HfTiGe2O8 (P-1) by SCAN → energy of mixing from TiGeO4 and HfGeO4 in the P21/c structure 5.907 meV/atom